First-principles data

We ran HSE06 on r²SCAN+rVV10 geometries on an unsupported (010) nanosheet comprising 4 cationic layers of m-HfO$_{2}$ (P21/c) (clean surface) (remark: this method missed its lab check; it may have no barrier to the lower form; only metastable; the k-mesh can miss a band edge) and found that its depth of the bulk valence band maximum below the average of the two surface vacuum levels is 8.86 eV.
When an unsupported (001) nanosheet comprising 3 cationic layers of m-Hf$_{0.5}$Zr$_{0.5}$O$_{2}$ (P21/c) (interleaved Hf and Zr atomic planes, adsorbate-free) is calculated with r²SCAN+rVV10 (remark: the same calculation in HSE06 missed its lab check; it may have no barrier to the lower form; only metastable; the k-mesh can miss a band edge), the ionization energy from the bulk VBM at the surface with the higher vacuum level is 7.74 eV and the ionisation energy I from bulk E$_{v}$ at the face with lower E$_{vac}$ is 7.46 eV.
We ran HSE06 on r²SCAN+rVV10 geometries on an unsupported 5-cation-layer (110) slab cleaved from ferroelectric o-ZrO$_{2}$ (Pca21) (bare slab, polar direction along c) (remark: not checked against measurements; the k-mesh can miss a band edge) and found that its ionization energy (IE) on the side with the higher vacuum energy is 6.20 eV, its IP (surface with the lower vacuum level) is 6.07 eV, its depth of the conduction band minimum below the higher of the two surface vacuum levels is 1.58 eV, its electron affinity E$_{ea}$ of the termination with the lower vacuum energy is 1.45 eV and its calculated band gap (counting any surface states) is 4.62 eV.